Simulation summary

- tetragonal UNi₂Ge₂ [I4/mmm]: HSE06 density of electronic states g(E) within roughly 0.4 eV on either side of the Fermi level 0.399 states/eV per atom, maximum spin magnetic moment on a single atom 2.094 μB
- hexagonal TiRu₆Ge₆ [P6/mmm]: HSE06 density of electronic states g(E) within roughly 0.4 eV on either side of the Fermi level 0.342 states/eV per atom, spin polarization ratio near the Fermi energy -28.45 %, maximum spin magnetic moment on a single atom 0.681 μB
- trigonal Sn₃SSe₃Te₂ [P3m1], P3m1 atomic arrangement with 12% mixed pairs: mTASK density of electronic states g(E) within roughly 0.4 eV on either side of the Fermi level 0.153 states/eV per atom
- tetragonal Ba₆Bi₃N₂ [I4/mmm]: HSE06 (remark: doubtful: it relaxed to a cell whose proportions differ from the given one's by over 8%) density of electronic states g(E) within roughly 0.4 eV on either side of the Fermi level 0.599 states/eV per atom
- trigonal TiVSn₂S₈ [P-3m1]: r2SCAN+D3(BJ) density of electronic states g(E) within roughly 0.4 eV on either side of the Fermi level 0.244 states/eV per atom, spin polarization ratio near the Fermi energy 71.53 %, maximum spin magnetic moment on a single atom 1.265 μB
- tetragonal Mn₂RuGa [P4/mmm], under 8 GPa pressure: LDA density of electronic states g(E) within roughly 0.4 eV on either side of the Fermi level 0.807 states/eV per atom, maximum spin magnetic moment on a single atom 2.652 μB
- MgIr2O6 [P42/mnm]: r2SCAN density of electronic states g(E) within roughly 0.4 eV on either side of the Fermi level 0.487 states/eV per atom
- Ag2AuCu5 [Imma]: PBEsol density of electronic states g(E) within roughly 0.4 eV on either side of the Fermi level 0.272 states/eV per atom, energy per atom referenced to the Cmmm atomic arrangement -9.341 meV per atom
- PtSn2Ta2S10 [P-3m1]: PBEsol density of electronic states g(E) within roughly 0.4 eV on either side of the Fermi level 0.246 states/eV per atom
- triclinic ordered SrMgZn₀.₅Hg₁.₅Si₂ [P1], Cm atomic arrangement with 39% mixed pairs: r2SCAN density of electronic states g(E) within roughly 0.4 eV on either side of the Fermi level 0.149 states/eV per atom
- cubic MgCr₅Se₈ [F-43m]: PBEsol density of electronic states g(E) within roughly 0.4 eV on either side of the Fermi level 0.304 states/eV per atom, spin polarization ratio near the Fermi energy 97.84 %, maximum spin magnetic moment on a single atom 3.478 μB
- rhombohedral Zr₂VAl₃ [R-3m], treated as non-magnetic: r2SCAN density of electronic states g(E) within roughly 0.4 eV on either side of the Fermi level 0.823 states/eV per atom
- hexagonal Na₃Al₃Ga₂N₆ [P-6]: PBEsol density of electronic states g(E) within roughly 0.4 eV on either side of the Fermi level 0.240 states/eV per atom
- tetragonal MgPt₂Ni [P4/mmm], ferromagnetic: r2SCAN density of electronic states g(E) within roughly 0.4 eV on either side of the Fermi level 0.637 states/eV per atom, spin polarization ratio near the Fermi energy -41.22 %, Hill shear modulus 80.90 GPa, Young's modulus (Voigt–Reuss–Hill average) 211.4 GPa, elastic stiffness constant C11 262.9 GPa, elastic stiffness constant C12 143.6 GPa
- orthorhombic Ti₂NbNi₃Cu₃Al₃ [Imm2], under 10 GPa pressure: vdW-DF-C09 density of electronic states g(E) within roughly 0.4 eV on either side of the Fermi level 0.359 states/eV per atom
- WNbSeTe3 [P3m1], +0.75% shear strain between [1-100] and [11-20]: TM density of electronic states g(E) within roughly 0.4 eV on either side of the Fermi level 0.497 states/eV per atom